Computed values

1. C8H16N2O8S2 (P-1), at 3 GPa: DD-r²SCANH calculated energy band gap 6.30 eV
2. ScC2 (C2/c, monoclinic): PBEsol calculated energy band gap 0.00 eV
3. Mn2ScGe4 (I4/mmm, tetragonal): HISS calculated energy band gap 0.00 eV
4. V2ZrTiSe8 (P2/m, monoclinic), under 1 GPa pressure: HSE06+D3(BJ) calculated energy band gap 0.00 eV